Calculated properties

Compound	Space group	Case	Theory	Result
LuC3O6H3	R3m	-	DFT-PBEsol	lowest zone-center optical phonon frequency (negative if imaginary) 141.5 1/cm; average ε<sub>∞</sub> 3.236; directionally averaged long-wavelength refractive index 1.799; refractive index difference n<sub>e</sub> − n<sub>o</sub> -0.008
tetragonal Zn<sub>3</sub>BaSi	I4mm	-	DFT-PBEsol	lowest zone-center optical phonon frequency (negative if imaginary) 86.50 1/cm; phonon-limited basal-plane resistivity at 300 K 23.95 micro-ohm cm; ρ<sub>ph</sub>(300 K) along c 25.76 micro-ohm cm; electron-phonon coupling constant λ 0.516; electron MFP at 300 K 6.308 nm
wurtzite-derived Mg<sub>2</sub>PN<sub>3</sub>	-	+0.5% [001] uniaxial strain	DFT-PBEsol	lowest zone-center optical phonon frequency (negative if imaginary) 228.0 1/cm; average ε<sub>∞</sub> 4.299; directionally averaged long-wavelength refractive index 2.073
ZnCdGa4O8	C2/m	+3.6% shear strain between [001] and [010]	DFT-PBEsol	lowest zone-center optical phonon frequency (negative if imaginary) 71.75 1/cm